First-principles data

Compound  System  Functional  HOMO level of the slab before the etch step (E$_{vac}$ = 0) [eV]  Vacuum-referenced lowest unoccupied eigenvalue of the slab prior to the step [eV]  μ$_{⊥}$(TS) − μ$_{⊥}$(initial surface) per cell, positive toward the vacuum [e Å]
hydroxylated (101) face of α-cristobalite (SiO$_{2}$) bearing 4.9 Q³ silanols per nm²  etch step (*O)3Ge(OH) + HF(g) → (*O)3GeF + H2O(g) (HF replacing OH; Ge in place of the reacting Si atom), simulation box with 1.63 nm² in-plane area  r2SCAN+rVV10  -8.33  -1.97  0.12